Rb2Pt4SeS5 [Cm] by DFT (PBEsol) -> RbPt2Se3–RbPt2S3 mixing energy (R-3m endmembers as reference) 2.061 meV/atom
AgGaSTe [Cc] by DFT (PBEsol) -> formation enthalpy -0.4 eV atom⁻¹
SrHN(0 0 1) surface [Cmcm, orthorhombic], 13.6 Å film by mBEEF -> EA 1.4 eV
beta-Ti3Au [Pm-3n], Mo substituting for Au, 1 in 8 by r2SCAN meta-GGA -> average DOS within approximately ±0.4 eV of the Fermi level 1.145 states/eV per atom
Ta2AlC MAX phase [P63/mmc], Zr substituting for Ta, 25% Zr by optB88-vdW -> average DOS within approximately ±0.4 eV of the Fermi level 0.346 states/eV per atom
TaIr2RuSi2 [I4mm, tetragonal] by r2SCAN meta-GGA -> volume 14 Å^3/atom
layered perovskite Sr2RuO4 by PBEsol+DMFT -> maximum long-time d-shell magnetic moment in the paramagnetic phase 0.820 μB, largest equal-time local magnetic moment of any d shell 1.728 μB
ZnTeMoO6 [P2_12_12, orthorhombic], nanosheet, 1 layer by r2SCAN+D3(BJ) -> cleaving energy 0.5 J/m²
zinc-blende AlSb by PET-MAD-S 1.6 (machine-learned potential) -> speed of sound (longitudinal, polycrystalline) 4.523 km/s, transverse wave speed cT in a polycrystalline solid 2.497 km/s, θD from elastic constants 267.9 K [experimental value: longitudinal speed of sound 4.85 km/s (298 K), transverse speed of sound 2.84 km/s, Debye temperature 292 K (referred to 0 K)]
ordered Mg0.2Zn0.8S0.8Se0.2(1 0 0) surface [Imm2, orthorhombic], 7.7 Å film by MACE-MPA-0 (machine-learned potential) -> E_surf 0.4 J/m²
K2NiF4-type Sr2VO4(0 0 1) surface, 12.6 Å film by rev-vdW-DF2 -> work function 2.1 eV
As4Se3SBr4 [Cm, monoclinic] by BEEF-vdW -> volume 30 Å^3/atom
ordered InAs0.5Sb0.5 [P1, triclinic], Ge substituting for Sb (site 1 of 2), 1 in 8 by TM (remark: doubtful: it includes the strain energy of another functional's geometry) -> energy of substitution 0.8 eV
TiMo11 [Cmmm, orthorhombic] by MACE-MPA-0 (machine-learned potential) -> lowest q = 0 optical phonon frequency ν_opt (minus sign if imaginary) 142.9 cm-1
Ti4W [P2_1/m, monoclinic] by PET-MAD-S 1.6 (machine-learned potential) -> volume 17 Å^3/atom
Fe14AlSi [P4/mmm, tetragonal], Ni substituting for Fe (site 3 of 5), 1 in 28 by SevenNet-0 (machine-learned potential) -> energy of substitution 0.1 eV